DFT results

PW91 gives the (111) surface of NbIr3 [Pm-3m] (9.1 Å film) an average DOS within approximately ±0.2 eV of the Fermi level of 0.815 states/eV per atom.
LDA predicts that anatase TiO2 has an incompressibility of 193 GPa. In the lab, it shows a bulk modulus of 190 GPa (anatase, 298 K, isothermal).
rigid-ion Morse (force field) gives a (100)-oriented surface of tetragonal SrTiO3 [I4/mcm, No. 140] (film 10.9 angstroms in thickness) (remark: doubtful) a specific surface energy of 1.66 J/m².
PBEsol gives a (10-10)-oriented surface of CoAu3Cu2Sn6 [P-3m1, No. 164] (film 10.8 angstroms in thickness) a work function φ of 4.33 eV.
PBE gives SnGe4Si [P3m1, No. 156] a lattice parameter a of 4.146 angstrom and a c-axis lattice parameter of 10.16 angstrom.
rev-vdW-DF2 gives LiZrSiP [P4/nmm] an average DOS within approximately ±0.4 eV of the Fermi level of 0.173 states/eV per atom.
PBE gives the (11-20) surface of Si2CGe [R3m] (5.2 Å film) an average DOS within approximately ±0.2 eV of the Fermi level of 0.330 states/eV per atom.
r2SCAN+SOC predicts that a (11-20)-oriented surface of AuPdSn2 [P-3m1, No. 164] (film 6.3 angstroms in thickness) has an average DOS within approximately ±0.2 eV of the Fermi level of 0.470 states/eV per atom.
PET-MAD-S 1.6 (machine-learned potential) predicts that a (100)-oriented surface of NaLaTi2O6 [I-42m, No. 121] (film 5.5 angstroms in thickness) has a specific surface energy of 1.01 J/m².
PBEsol gives Ga substituting for Ge in GeSiCSn [P63mc] (1 in 8) a ΔE_sub of 0.22 eV.
PBE predicts that a (010)-oriented surface of Cu2GeSe3 [Cc, No. 9] (film 6.0 angstroms in thickness) has a work function φ of 5.19 eV.
HSE06@PBE gives a (11-20)-oriented surface of ordered Mg0.5Cd0.5Te [R3m, No. 160] (film 9.2 angstroms in thickness) a theoretical minimum direct energy gap of 2.598 eV.
PBE predicts that an O_F center (next to 3 Ca, 6 F and 1 Pb) in Ca3PbF8 [Cmmm, No. 65] (substituted fraction x = 1/16) has a ΔE_sub of 3.71 eV.
PBEsol gives a (11-20)-oriented surface of MgZnSSe [R3m, No. 160] (film 6.0 angstroms in thickness) an electron affinity χ of 3.43 eV.
r2SCAN gives a neutral Si vacancy (next to 4 Pt and 2 Ti) in Ti4Pt3NiSi8 [Pm] (32-atom cell, from the pure elements) (remark: doubtful: it includes the strain energy of another functional's geometry) a formation enthalpy of 1.22 eV.
HSE06@PBE predicts that the (100) surface of SrAgSeF [P4/nmm] (6.3 Å film) has a theoretical minimum direct energy gap of 1.435 eV.